Computed values

Calculations on a complex of a Ta-for-Hf substitution and a C-for-O substitution in baddeleyite-type hafnium dioxide (q = -2, S = 1/2, 4-fold coordinated O site with a mean Hf–O distance of 2.20 Å, approximate C1 symmetry) with r2SCAN on HSE06 geometries yield a net spin on all the C atoms of 0.01 electrons, a net spin on all the Hf atoms of 0.20 electrons, a net spin on all the O atoms of 0.24 electrons and a net spin on all the Ta atoms of 0.55 electrons.
Calculations on C on O's site next to Mg on Ga's site in beta-Ga2O3 [C2/m] (charge +2, spin 1/2, on the O site with 3 Ga at a mean 1.91 Å and the Ga site with 6 O at a mean 2.00 Å, about C1 symmetry) with r2SCAN on HSE06 geometries yield a net spin on all the C atoms of 0.66 electrons, a net spin on all the Ga atoms of 0.08 electrons, a net spin on all the Mg atoms of 0.01 electrons and a net spin on all the O atoms of 0.26 electrons.